Simulation summary

At the PET-MAD-S 1.6 (machine-learned potential) level, TaWGe2Si2 [C2/m] shows a GH of 141.2 GPa, a Young's modulus E in the Hill approximation of 329.9 GPa, a ν_VRH of 0.169, a longitudinal wave velocity of the polycrystalline aggregate of 5.759 km s⁻¹, a vt (polycrystal) of 3.636 km s⁻¹ and a Debye temperature derived from elastic moduli of 486.5 K.